Calculated properties

With r2SCAN+rVV10, we obtain for the reaction N-H* + Ru(tmm)(CO)3 → N-Ru(CO)3(tmm·H)* (Ru(tmm)(CO)3 = tricarbonyl(trimethylenemethane)ruthenium) at a full inhibitor layer of 1,2-ethanedithiol (bound by ethanedithiol + NH2* → C2H5S2* + NH3; 3.4 per nm²) on a-Si3N4 surface bearing 4.3 NH2 groups and 4.3 NH groups per nm² (1.16 nm² cell) (remark: not checked against measurements; its edge-sharing tetrahedra may be unusually reactive; one patch of a glass that a learned potential made; the reference layer relaxed to a lower form; the slab has a lower form) a reaction energy to the adsorbed products, relative to the separated reactants of 1.35 eV. Calculations on the reaction Si(NCO)4 → SiC4N4O4(CH3)* (in which the surface's Si-C bond parts, with what it took from the surface in brackets) on methylated amorphous SiO2 as a model for SiOCH, with 2.8 Si–CH3 nm⁻² and 1.4 OH nm⁻² (1.45 nm² cell) with ωB97M-V//r2SCAN+rVV10 (remark: not checked against measurements; one patch of a glass that a learned potential made; the slab may have a lower form) yield a reaction energy to the adsorbed products, relative to the separated reactants of -1.35 eV. Calculations on the reaction N-H* + MoO2Cl2 → N-MoO2Cl* + HCl on aminated m-HfO2(001) with 3.8 bridging NH2/nm² and 3.8 bridging OH/nm² (1.06 nm² cell) with rev-vdW-DF2//r2SCAN+rVV10 (remark: not checked against measurements; the slab has a lower form) yield a reaction energy to the adsorbed products, relative to the separated reactants of -0.86 eV, an energy of the separated products relative to the separated reactants of -0.32 eV and an E_des of the gaseous product of 0.54 eV. With r2SCAN+rVV10, we obtain for the reaction HfCpCl3 → Hf(C5H5)Cl2* + Cl* (HfCpCl3 = trichloro(cyclopentadienyl)hafnium) on bare cubic TaN(100), distorted (1.54 nm² cell) (remark: not checked against measurements; a structure isn't fully relaxed; the ideal slab's distortion is peculiar to this cell) an adsorbed-product state energy with respect to the isolated reactants (with annealing of the surface) of -3.39 eV. With rev-vdW-DF2//r2SCAN+rVV10, we obtain for the reaction AlCl3 → AlCl2* + Cl* at a full inhibitor layer of aniline (bound by aniline → C6H6N* + ½ H2; 5.4 per nm²), less one molecule per cell, on bare Cu(111) (1.48 nm² cell) (remark: not checked against measurements) a reaction energy to the adsorbed products, relative to the separated reactants of -0.20 eV. Calculations on the reaction Ru(EtCp)2 → C14H17Ru* + H* (by C-H scission, with the H going to the surface's O; Ru(EtCp)2 = bis(ethylcyclopentadienyl)ruthenium) at a full inhibitor layer of (dimethylamino)trimethylsilane (bound by SiMe3(NMe2) → SiC3H9* + C2H6N*; 1.1 per nm²) on O-precovered Ru(0001) (θ = 0.25 ML, hcp hollows, 2×2 structure) (1.76 nm² cell) with optB88-vdW//r2SCAN+rVV10 (remark: not checked against measurements; the inhibitors move aside, over an unknown barrier) yield a reaction energy to the adsorbed products, relative to the separated reactants of 0.77 eV. Calculations on the reaction O-H* + MoO2Br2 → O-MoO2Br* + HBr on model of the native oxide film on cobalt, wurtzite CoO(0001) with bridging OH at a surface density of 5.7 nm⁻² (1.40 nm² cell) with HSE06-D3(BJ)//r2SCAN+rVV10 (remark: not checked against measurements; other bonds change too) yield an energy of the separated products relative to the separated reactants of -0.95 eV. With HSE06-D3(BJ)//r2SCAN+rVV10, we obtain for the reaction O-H* + MoO2Cl2 → O-MoO2Cl* + HCl at a full inhibitor layer of (dimethylamino)dimethyl(octyl)silane (bound by SiMe2(nOct)(NMe2) + H* → SiC10H23* + C2H7N; 2.7 per nm²) on amorphous Al2O3 surface with an OH density of 7.2 nm⁻² (1.11 nm² cell) (remark: not checked against measurements; one patch of a glass that a learned potential made; the slab has a lower form) an energy of the separated products relative to the separated reactants of -0.09 eV. With HSE06-D3(BJ)//r2SCAN+rVV10, we obtain for the reaction O-[C3H9Si]* + MoO2Cl2 → O-MoOCl2(O[C3H9Si])* at a full inhibitor layer of (dimethylamino)trimethylsilane (bound by SiMe3(NMe2) + H* → SiC3H9* + C2H7N; 3.3 per nm²) on Si0.5Ge0.5(100):OH,H with OH on Si and H on Ge in each dimer, alternating sides along the row (1.22 nm² cell) (remark: not checked against measurements; one random arrangement of the alloy) a reaction energy to the adsorbed products, relative to the separated reactants of 0.73 eV. With RPBE//r2SCAN+rVV10, we obtain for the reaction Ru(cymene)(chd) → Ru(cymene)* + chd (with further changes of bonds; Ru(cymene)(chd) = (1,3-cyclohexadiene)(p-cymene)ruthenium) on H/O/TiN(111) with a full O layer on the next-layer N sites and an H:O ratio of 1:3, H sitting on O (0.93 nm² cell) (remark: not checked against measurements) a reaction energy from the separated reactants to the separated products, with the surface annealed of 1.78 eV. With optB88-vdW//r2SCAN+rVV10, we obtain for the reaction AlCl3 → AlCl2* + Cl* at a full inhibitor layer of butanethiol (bound by BuSH → C4H9S* + ½ H2; 5.9 per nm²) on clean Mo(110) surface (1.54 nm² cell) (remark: not checked against measurements; other bonds change too; the inhibitors move aside, over an unknown barrier) a reaction energy to the adsorbed products, relative to the separated reactants of -0.24 eV. Calculations on the reaction Hf(NMe2)4 → C8H23HfN4* + H* (by C-H scission; Hf(NMe2)4 = tetrakis(dimethylamido)hafnium) at a full inhibitor layer of pentanenitrile (bound by BuCN → C5H8N* + ½ H2; 2.7 per nm²) on clean W(110) surface (1.48 nm² cell) with r2SCAN+rVV10 (remark: not checked against measurements; a product has no bond to the surface, and might desorb) yield a reaction energy to the adsorbed products, relative to the separated reactants of -0.04 eV.